Calculated properties

## film of Au (110) on Te2O5 (100), lattice match 4
r2SCAN+rVV10 results
remark: this method failed a lab check: work of separation
separation work: 1.24 J/m^2